* Zn$_2$SnO$_4$ (P$_{4122}$) with 25% of the Sn sites occupied by Ta (3.1×10²¹ cm⁻³), neutral dopants in a periodic supercell, undoped r2SCAN lattice parameters, without SOC: HSE06 on r²SCAN geometries (remark: not checked against measurements; one dopant per cell can't show mixed charge states) free electrons per dopant 1
* zinc-blende CdTe (F-43m), Ag on Cd's site next to P on Te's site, charge +2: DFT (r2SCAN) (remark: such values missed their lab check, which had only other elements) mean initial-state Te 3d binding energy shift of 2 atoms at 4.9 Å from the defect centre, relative to the pristine crystal 0.60 eV, mean initial-state Te 3d binding energy shift of 2 atoms at 5.0 Å from the defect centre, relative to the pristine crystal 0.55 eV, mean initial-state Cd 3d binding energy shift of 2 atoms at 5.1 Å from the defect centre, relative to the pristine crystal 0.37 eV, initial-state Te 3d core-level binding energy shift relative to the pristine crystal for an atom 5.8 Å from the defect center 0.39 eV, initial-state Cd 3d core-level binding energy shift relative to the pristine crystal for an atom 5.8 Å from the defect center 0.32 eV
* amorphous InGaZnO_x (In/Ga/Zn molar ratio 2/1/3), O atom (bonded to 1 In, 1 Ga and 2 Zn; 3.78 Å from the defect) at interstitial H (charge -1; as a hydroxyl; nearest metals Zn at 2.4 Å, Ga at 2.5 Å, Ga at 2.5 Å, Ga at 2.6 Å and Zn at 3.3 Å): DFT (r2SCAN) (remark: not checked against measurements; a learned potential made the glass; metals trap two of the electrons, and in HSE06 such forms are almost never as stable as charge +1; includes a lasting rearrangement of the glass; without the cell's charged background, about 0.2 eV higher per unit of positive charge; with the core hole its sign may differ) O 1s binding energy shift in the initial-state approximation, relative to the O mean in the pristine film -0.59 eV, initial-state contribution to the O 1s binding energy shift, referenced to the same atom with no defect present 0.02 eV
* CHOH adsorbate on molybdenum (321) with ethylbenzene preadsorbed at an areal density of 1.2 nm⁻², 1.67 nm² cell, PhEt: ethylbenzene: optB88-vdW//rev-vdW-DF2 (remark: the same calculation in rev-vdW-DF2 missed its lab check on clean surfaces; the clean surface's cell may differ in width) change in adsorbate binding energy from the clean surface (positive = weakened, negative = strengthened) -0.07 eV
* monoclinic hafnium dioxide (P2$_1$/c, monoclinic), Nb–Si complex (Nb$_{\mathrm{Hf}}$–Si$_{\mathrm{Hf}}$), charge -1, spin 1, about C1 symmetry, nucleus: Nb with 7 O at 2.10 to 2.31 Å, part of the defect and with the most spin: r²SCAN on HSE06 geometries (remark: transition-metal guests' couplings missed their lab check; the orbital term is left out, and may be large; in a test radical the isotropic part was over 25% off the all-electron value) dipolar ⁹³Nb hyperfine coupling T (A∥ = A$_{iso}$ + 2T) -20.4 MHz
* gallium(III) arsenide, Zr replacing Ga (Zr$_{\mathrm{Ga}}$), most favourable atomic arrangement for each defect charge: hybrid DFT (HSE06) shift of the defect formation energy on -1.5% hydrostatic volume change, q = +1, Fermi level pinned at the valence band maximum 98 meV, shift of the defect formation energy on +1.5% hydrostatic volume change, q = +1, Fermi level pinned at the valence band maximum -94 meV, change in defect formation energy at -2% biaxial strain in the (001) plane, most favorable orientation, charge state +1, Fermi level at the VBM 215 meV, change in defect formation energy at +2% biaxial strain in the (001) plane, most favorable orientation, charge state +1, Fermi level at the VBM -18 meV, change in defect formation energy at -1% strain under uniaxial stress along [110] for charge state +1, most favorable orientation, Fermi level at the VBM 92 meV, change in defect formation energy at +1% strain under uniaxial stress along [110] for charge state +1, most favorable orientation, Fermi level at the VBM -5 meV
* tetragonal titanium trialuminide (I4/mmm, tetragonal), Cd replacing Al (Cd$_{\mathrm{Al}}$), energetically preferred site among the inequivalent ones: RPBE on r²SCAN geometries (remark: not checked against measurements) heat of solution of cadmium (references: bulk Cd and bulk Al) 1.16 eV
* Ge(100)-(2×1), with one OH and one H on each dimer, and every OH on the same side of the row, Si atom (in C4H13N2Si; bonded to H and 2 N, and to O of the surface) of the adsorbed product of the step O-H* + SiH(NMe2)3 → O-SiH(NMe2)2* + HNMe2, coverage 0.78 per nm²: r²SCAN ΔSCF on r²SCAN+rVV10 geometries (remark: not checked against measurements; the product may have lower forms) ΔE$_B$(Si 2p3/2) vs. gas-phase SiH(NMe2)3 Si bonded to H and 3 N -0.42 eV, initial-state part of the Si 2p3/2 shift (relative to Si bonded to H and 3 N in gaseous SiH(NMe2)3) 0.92 eV, final-state (screening) part of the Si 2p3/2 shift (relative to Si bonded to H and 3 N in gaseous SiH(NMe2)3) -1.34 eV
* TiC (Fm-3m), Cl trapped at a vacancy of C, Cl next to 6 Ti and 12 C, including the vacancy's formation, Cl taken from Cl2 gas, removed C referred to the pure element: DFT (r2SCAN) (remark: not checked against measurements) solution energy E$_{sol}$ excluding zero-point energy 0.37 eV, solution energy E$_{sol}$ including zero-point energy 0.42 eV
* CO/Ni$_2$Al$_3$(10$\bar{1}$1) adlayer system with Al termination, simulation cell of 1.21 nm² in the surface plane: rev-vdW-DF2 φ (coverage 0.8 nm⁻²) 4.08 eV, mean Bader partial charge summed over each adsorbate, at 0.8 adsorbates per square nanometer -2.94 e, φ (coverage 4.1 nm⁻²) 5.04 eV, mean Bader partial charge summed over each adsorbate, at 4.1 adsorbates per square nanometer -2.80 e, φ (coverage 5.8 nm⁻²) 5.00 eV, mean Bader partial charge summed over each adsorbate, at 5.8 adsorbates per square nanometer -2.15 e
* the transition state of the gas-phase protolysis HfI4 + PH3 → Hf(PH2)I3 + HI, singlet path: ωB97X-D3(BJ) forming H–I bond length 1.71 Å, Mayer bond order (MBO) of the H–I bond being formed 0.72
* CH$_3$OH on EtCp-precovered Rh(111) (1.9 EtCp/nm²), simulation cell of 1.57 nm² in the surface plane: optB88-vdW//rev-vdW-DF2 (remark: the same calculation in rev-vdW-DF2 missed its lab check on clean surfaces) energy of adsorption (negative = exothermic) -0.69 eV
* monoclinic Al$_7$BN$_8$ (Cm, monoclinic), Si replacing N (Si$_{\mathrm{N}}$), ordered alloy structure, 2a position with a local environment of 1 B and 3 Al at distances averaging 1.83 Å, each μ fixed at its elemental reference value: hybrid DFT (HSE06) (remark: an unsure finite-size correction; not checked against measurements) E$_f$(q = +5, E$_F$ = E$_{VBM}$) -3.65 eV
* silicon, Pt–Li complex (Pt$_{\mathrm{Si}}$–Li$_{\mathrm{i}}$), charge -1, spin 1, about Cs symmetry, nucleus: Si with 1 Pt at 2.35 Å, 3 Si at 2.35 to 2.40 Å and 1 Li at 2.69 Å, 2.35 Å from the atom with the most spin, mean of 2 alike: DD-PBE0 on HSE06 geometries (remark: the ground state is unsure; sensitive to the k-mesh) Voronoi spin population of the atom 0.189 electrons
* C (Fd-3m), Al on C's site next to interstitial H, net spin 1 μB at charge -1 and 0 μB at charge -2: DD-r²SCAN (remark: the pair isn't bound at some charges) (−2/−1) double acceptor level above the valence band 5.08 eV, (−2/−1) double acceptor level below the conduction band 0.50 eV
* a single Mn adatom on Al(111) under 3% of biaxial compression: DFT (PBEsol) (remark: the same calculation in r2SCAN+rVV10 missed its lab check on metal adatoms) adsorption energy referenced to the isolated gas-phase atom (negative if bound) -2.362 eV
* Ru(0001), with a quarter layer of O in hcp hollows (2×2), band of the in-plane vibration of H bonded to three Ru (the higher in wavenumber of 2 such; 2 modes per cell) at the reacting site after the step H2 → H* + H* (H2 dissociates at a bond to H), 1.0 nm² cell: rev-vdW-DF2 (remark: such values missed their lab check in r2SCAN+rVV10; the product may have lower forms) intensity-weighted band center in the harmonic approximation 775 cm^-1
* amorphous InGaZnO_x (In/Ga/Zn molar ratio 10/1/1), O atom (bonded to 3 In and 1 Zn; 2.90 Å from the defect) at an O vacancy (charge +2; the missing O was bonded to 2 In and 1 Ga; nearest metals Ga at 1.3 Å, In at 2.4 Å, In at 2.5 Å, Zn at 2.9 Å and In at 3.3 Å): DFT (r2SCAN) (remark: such values missed their lab check; a learned potential made the glass; includes a lasting rearrangement of the glass) NQCC C_Q for ¹⁷O -1.29 MHz, η$_Q$ 0.87
* bulk InP (F-43m) in which 3.12% of the indium sites are occupied by boron (impurity density 6.1×10²⁰ cm⁻³), periodic dopant array, charge state q = 0, cell fixed to the undoped r2SCAN+rVV10 lattice, no SOC: LAK on r²SCAN geometries (remark: not checked against measurements) doping-induced valence band edge shift (aligned at the host cores) 0.005 eV, unfolded weight at the valence band edge E$_v$ 95 %, VBM weight on B 0.3 %, energy shift of the bottom of the conduction band on doping, with the cores of the host atoms lined up -0.201 eV, retained spectral weight at the conduction band minimum (CBM) 82 %, B character at the bottom of the conduction band 3.3 %
* amorphous Ga-Zn mixed oxide with a molar Ga-to-Zn ratio of 2:1, O atom (bonded to 3 Ga; 3.31 Å from the defect) at an O vacancy (charge +2; the missing O was bonded to 2 Ga and 1 Zn; nearest metals Ga at 2.1 Å, Zn at 2.1 Å, Ga at 2.5 Å, Zn at 2.8 Å and Ga at 3.1 Å): LAK on r²SCAN geometries (remark: such values missed their lab check; a learned potential made the glass; includes a lasting rearrangement of the glass) NQCC C_Q for ¹⁷O 4.33 MHz
* cubic AlSc (Pm$\bar{3}$m, cubic), freestanding 3.02-nm-thick (111)-oriented thin film, 31 atomic planes, both outermost planes Al, [10$\bar{1}$] transport at 300 K: RPBE on rescaled r²SCAN geometries (remark: not checked against measurements) ballistic conductance per width G/W at -0.2 eV relative to the Fermi level 10.5 G₀/nm, ballistic conductance per width G/W at -0.1 eV relative to the Fermi level 9.89 G₀/nm, ballistic conductance per width G/W at +0.1 eV relative to the Fermi level 10.8 G₀/nm, ballistic conductance per width G/W at +0.2 eV relative to the Fermi level 12.2 G₀/nm
* h-boron nitride (P6$_3$/mmc, hexagonal), C replacing B (C$_{\mathrm{B}}$), M$_{tot}$ = 0 μ_B at q = +1, M$_{tot}$ = 1 μ_B at q = 0: DD-r²SCAN (remark: such values missed their lab check) relaxation energy in charge state +1, from the equilibrium geometry of charge state 0 0.78 eV, dimensionless Huang–Rhys coupling constant S for the defect relaxing in charge state +1 from its charge 0 geometry 7.2, effective phonon energy ħΩ in charge state +1, along the +1/0 configuration coordinate 100 meV, relaxation energy in charge state 0, from the equilibrium geometry of charge state +1 0.50 eV, dimensionless Huang–Rhys coupling constant S for the defect relaxing in charge state 0 from its charge +1 geometry 5.3, effective phonon energy ħΩ in charge state 0, along the +1/0 configuration coordinate 82 meV
* amorphous InGaZnO_x (In/Ga/Zn molar ratio 1/1/2), O atom (neighbours Ga at 1.84 Å (which has 4 O), Ga at 1.85 Å (4 O), Zn at 2.01 Å (4 O)), melt-quench model no. 7, without defects, 1 eV smearing, energy calibration from the experimental ZnO peak position: r²SCAN with a full core hole (remark: such values missed their lab check; a learned potential made the glass) O K-edge XANES onset energy at σ = 0.25 Mb 532.48 eV, centre of gravity of the oxygen K-edge X-ray absorption spectrum over 528–548 eV 538.79 eV, energy of the 1st of 4 peaks in the oxygen K-edge X-ray absorption spectrum 534.7 eV, position of the 2nd of 4 oxygen K-edge absorption peaks 537.1 eV, O K-edge XANES peak position (peak 3 of 4) 544.6 eV, 4th peak energy in O K-XANES (of 4 peaks) 546.9 eV
* hydroxylated ($\bar{1}$11) face of monoclinic-phase ZrO$_2$ bearing 4.5 bridging OH groups per square nanometer, C atom (bonded to 3 H and N; one of 4 alike) of intact adsorbed Hf(NEtMe)4, θ = 0.75 nm⁻²: PBEsol ΔSCF on r²SCAN+rVV10 geometries (remark: not checked against measurements; at best metastable, as a reacted form is lower; a bond of the surface opens) C 1s core-level shift (CLS) vs. C bonded to 3 H and N in gas-phase TEMAH, averaged over 4 such atoms -1.20 eV
* aluminum nitride, Y–Zr complex (Y$_{\mathrm{Al}}$–Zr$_{\mathrm{Al}}$), charge 0, spin 1/2, about Cs symmetry, nucleus: Al with 4 N at 1.86 to 1.90 Å, 3.21 Å from the atom with the most spin, mean of 2 alike: PBEsol on HSE06 geometries (remark: the sign means little, as η is near 1) ²⁷Al C$_Q$ 2.04 MHz
* short-circuited Pt/BaTiO$_3$/Pt heterostructure (tetragonal P4mm film, all layers (001)-oriented), 17 cation planes, BaO-terminated, fcc Pt strained to the film, abrupt single-domain model, all outermost cations at the top interface replaced by La, P pointing away from the top interface, planes numbered from the interface P points away from: r²SCAN+rVV10 (remark: not checked against measurements) LDOS at E$_F$ (cation plane 7) 2.2e-06 per eV per cation, LDOS at E$_F$ (cation plane 8) 3.8e-06 per eV per cation, LDOS at E$_F$ (cation plane 9) 1.7e-07 per eV per cation, LDOS at E$_F$ (cation plane 10) 3.5e-06 per eV per cation, LDOS at E$_F$ (cation plane 11) 1.1e-07 per eV per cation, LDOS at E$_F$ (cation plane 12) 4.7e-05 per eV per cation
* gas-phase reaction Zr(NH$_2$)F$_3$ + NH$_3$ → Zr(NH$_2$)$_2$F$_2$ + HF: collision-limit rate theory on ωB97M-V//ωB97X-D3(BJ) (remark: this method missed its lab check on rates; no saddle was found, and the real rate may be far lower) upper bound on log10(reaction probability per collision) at 100 °C (high-pressure limit) -16.1, upper bound on log10(reaction probability per collision) at 200 °C (high-pressure limit) -12.7, upper bound on log10(reaction probability per collision) at 300 °C (high-pressure limit) -10.5, upper bound on log10(reaction probability per collision) at 400 °C (high-pressure limit) -8.9
* 4H-SiC(0001), with one H on each top Si atom, after replacing 6.1 H per nm² by Cl, removal of one surface atom as SiCl4(g), 0.98 nm² cell: r²SCAN+rVV10 (remark: not checked against measurements; an upper bound; on the hexagonally stacked one of this polytype's two terraces) minimum removal energy over the sites sampled, any ligands coming from the surface 9.27 eV
* interstitial oxygen near the SiO$_2$-on-Si$_{0.75}$Ge$_{0.25}$(001) interface, Si$_{0.75}$Ge$_{0.25}$ strained to Si, 3.7 Å deep in a-SiO$_2$ from interface 2, 1 O + 1 Si bonded in charge state 0, 2 Si bonded in charge state -2: DFT (r2SCAN) (remark: one site in one model; one charge is only metastable; its depth differs with its charge; the same calculation in HSE06 missed its lab check) defect transition level (0/-1) above E$_V$ of Si$_{0.75}$Ge$_{0.25}$ -0.59 eV
* Al on Ga's site near the interface of amorphous Al2O3 on amorphous InGaZnO4, 1.1 Å into the amorphous InGaZnO4 from interface 1, at a site bonded to 4 O: HISS (remark: one site in one model; shallow levels aren't counted) stable charge state at the VBM of amorphous InGaZnO$_4$ 1 e, most stable charge state when E$_F$ lies at the CBM of a-InGaZnO$_4$ 0.00 e
* Ti(C$_6$H$_6$)$_2$(NH$_3$)* fragmentation step giving Ti(C$_6$H$_6$)$_2$* + NH$_3$* on a TiN(100) slab with an N/Ti mixed termination: rev-vdW-DF2 stretched Ti-N bond length in the TS geometry (bond breaking) 3.00 Å, transition-state imaginary-mode wavenumber with immobile slab atoms, sign dropped 129 cm^-1, net QTAIM charge on the adsorbate in the transition state -0.02 e, ZPE difference between transition state and initial state -0.05 eV
* a-SiC:H with 42 at.% H (modeled as Si$_{40}$C$_{44}$H$_{60}$), reaction Si-C + CH3OH → Si-OCH3 + H-C of one molecule with one Si-C bond, at one 1.89 Å Si–C bond chosen for a low-energy product, with the attacked Si bonded to 4 C and the leaving C bonded to 1 H and 3 Si at 84°, 113° and 116° to the bond: r²SCAN+rVV10 (remark: not checked against measurements; the glass is a bond-switching model) encounter complex energy relative to the infinitely separated molecule and glass -0.02 eV